{"compound": "amorphous form of InGaZnO4", "system": "O atom (bonded to 3 Ga at 1.87 to 2.05 Å), quenched, defect-free, sample ID 3", "method": "LAK on r2SCAN geometries", "remark": "such values missed their lab check; a learned potential made the glass", "¹⁷O quadrupole coupling constant (C_Q) [MHz]": 4.46}